Computed values

Task: estimate the PET-OMAD-S (machine-learned potential) result for Be6TeO5 [P31m] (remark: doubtful: the cell and its end members may not have kept one structure).
Answer: excess enthalpy over a mechanical mixture of P63mc BeO and P63mc BeTe 383.2 meV atom⁻¹